DFT results

Sr₃Nb₂O₈ in R3̄m, No. 166 by evGW0@r2SCAN => median energy of optical transitions 10.12 eV
Al₂BP₂As(100) surface in I4̄m2, No. 119, 5.5 Å slab by DFT-r2SCAN (remark: doubtful) => work function Φ 5.3 eV
TaPd in P4/nmm, No. 129, scandium substituting for tantalum, substituted fraction x = 1/16 by DFT-HSE06 => substitution energy E_sub -0.8 eV
Na₄BaAs₂ in R3̄m, No. 166 by OFR2 => hole effective mass (harmonic mean over directions) 0.690 m_e
BaPdSnSi₂ in I4mm, No. 107, nickel substituting for palladium, substituted fraction x = 1/5 by DFT-PBEsol => near-Fermi-level density of states (DOS, window half-width ≈ 0.4 eV) 0.342 states/eV per atom
Ta3W2Mo in Cmmm by DFT-PBEsol => bulk modulus B 258 GPa
WRhNi₆(100) surface in I4/mmm, No. 139, 5.5 Å slab by DFT (LDA) (remark: doubtful: it includes the strain energy of another functional's geometry) => surface formation energy 3.2 J m⁻²
tavorite LiPVO₄F, germanium substituting for phosphorus, substituted fraction x = 1/4 by DFT-HSE06 (remark: doubtful) => computed largest energy gap near the Fermi level 2.141 eV